Simulation summary

crystal	symmetry	case	observed	theory	remark	result
rhombohedral Al4C3	R-3m	+3.6% shear strain between [1-100] and [11-20]	unstrained Al4C3 (R-3m): band gap 3.0 eV (approximate value)	mBJ	-	theoretical band gap 1.64 eV
HfTaSeTe3	Pm	(001)-plane biaxial strain: +2%, cell clamped out of plane	-	HISS	-	near-Fermi-level density of states (DOS, window half-width ≈ 0.2 eV) 0.339 states/eV per atom
Na2LiFeH6	Fm-3m	-	-	PET-OMat-S (machine-learned potential)	-	K0 40 GPa
RuIrO4	Pmn21	(001) biaxial strain, ε = +1.2%	-	PBEsol	doubtful: the average over energy may be far from the value at the Fermi level itself, and can even change the other way	near-Fermi-level density of states (DOS, window half-width ≈ 0.4 eV) 0.520 states/eV per atom
Hf5RhCo4	P4/mmm	-	-	LDA	-	near-Fermi-level density of states (DOS, window half-width ≈ 0.2 eV) 0.996 states/eV per atom
Ti4AlPbC2	P-6m2	-	-	r2SCAN	-	theoretical band gap 0.00 eV
Pb2Cd2SnS5	I4mm	-	-	GAM	-	mean atomic volume 26.4 Å³/atom
Si2GeC3	Cm	(100) biaxial strain, ε = +0.8%	-	PBEsol	-	mean atomic volume 11.1 Å³/atom
ZrTa2Mo2C5	C2/m	+2% biaxial strain in the (100) plane	-	PET-OMat-S (machine-learned potential)	-	strain energy 15.43 meV/atom; mean in-plane stress σ∥ (positive = tensile) 10.55 GPa
Sn3GeS4Se4	P2/m	-	-	GW (G0W0 from r2SCAN)	-	theoretical direct band gap 1.502 eV
Pu2Pt2Pb	P4/mbm	-	-	PBEsol+SOC	-	near-Fermi-level density of states (DOS, window half-width ≈ 0.2 eV) 2.586 states/eV per atom; maximum local spin moment 4.537 μB; largest orbital moment magnitude on any atom 2.630 μB
Ta2RhTe6	C2/m	-	-	optB86b-vdW	doubtful: it includes the strain energy of another functional's geometry	ΔEf -0.31 eV atom⁻¹
La7YO12	Pm	P = 12 GPa	-	r2SCAN	-	median energy of optical transitions 9.188 eV
CuZnInSe3	Cm	-	-	r2SCAN	-	theoretical direct band gap 0.198 eV
Zr2TiPd2Ni2As4	Pm	(001) biaxial strain, ε = +1.5%	-	r2SCAN	-	mean atomic volume 16.9 Å³/atom
CrPt4CoP	P4/mmm	-	-	PBEsol	doubtful	C13 186.1 GPa; C33 306.1 GPa; C44 84.24 GPa; maximum local spin moment 2.559 μB; polycrystalline Poisson's ratio ν (Hill average) 0.337; longitudinal sound speed in the polycrystalline material 4.732 km/s
Hf2ZrO	Cc	(001) biaxial strain, ε = +0.5%	-	r2SCAN	-	longest O–neighbour distance in the first coordination sphere 2.279 angstrom; strain perpendicular to the (001) plane -0.351 %
B11 TiAu	P4/nmm	(001) biaxial strain, ε = -2%	-	LDA+SOC	-	near-Fermi-level density of states (DOS, window half-width ≈ 0.2 eV) 0.513 states/eV per atom; Fermi velocity averaged over the Fermi surface 4.056 10⁵ m/s
A-site-ordered perovskite YCr4Cu3O12	-	-	-	r2SCAN	doubtful	near-Fermi-level density of states (DOS, window half-width ≈ 0.4 eV) 0.349 states/eV per atom; spin polarization P close to the Fermi level 60.88 %; G_VRH 117.1 GPa; E_VRH 302.0 GPa; C11 395.7 GPa; C12 161.2 GPa
OCl2	I41/amd	-	-	HSE06+D3	doubtful	directionally averaged hole effective mass (harmonic mean) 4.428 m₀
Ni2AuSn4	R-3m	(11-20) biaxial strain, ε = +3.6%	-	r2SCAN	-	mean atomic volume 20.5 Å³/atom
Sr3SnTe4	Pmm2	uniaxial strain ε = +2% along [001]	-	HSE06	-	lattice constant a 4.623 angstrom; unit-cell parameter b 13.28 angstrom; lattice parameter c 4.819 angstrom; mass density 5.007 g/cm3; average nearest-neighbor distance 3.241 angstrom; minimum first-shell distance around Sn 3.057 angstrom
Ti2VS2Se4	P3m1	with the lattice vectors of Nb2VS2Se4	-	r2SCAN+D3(BJ)	-	near-Fermi-level density of states (DOS, window half-width ≈ 0.2 eV) 0.111 states/eV per atom; spin polarization P close to the Fermi level 54.21 %; maximum local spin moment 1.178 μB
TlFeSe2	C2/m	uniaxial strain ε = -1% along [010]	-	MACE-MPA-0 (machine-learned potential)	not the ground state	strain energy 0.277 meV/atom; tension-positive uniaxial stress -0.353 GPa